First-principles data

1. GeBiSbS4 (I-4m2): GGA-PBEsol cell volume per atom 23.1 Å³ per atom
2. cubic NiO2 (nickel(IV) oxide) (Fd-3m): LDA cell volume per atom 9.7 Å³ per atom
3. monoclinic Ge1 O8 Si2 Zr1 (C2), C2 configuration, 100% heteroatomic pairs: GGA-PBEsol cell volume per atom 17.1 Å³ per atom
4. MgZn3O4 (Pmm2), -0.8% uniaxial strain along [100]: rigid-ion Morse (force field) cell volume per atom 11.7 Å³ per atom
5. cubic Al1 Ga3 P4 (P-43m), ε_biax = +2.4% in the (001) plane: PET-MAD-S 1.6 (machine-learned potential) cell volume per atom 20.8 Å³ per atom
6. orthorhombic Nb3 O8 V1 (Cmmm), uniaxially strained by -1.2% along [001]: r²SCAN cell volume per atom 11.4 Å³ per atom
7. Ir3O4 (Fd-3m): PET-OMat-S (machine-learned potential) cell volume per atom 12.3 Å³ per atom
8. Pt6HfSi2 (P-6), at 9 GPa: MACE-MPA-0 (machine-learned potential) cell volume per atom 15.1 Å³ per atom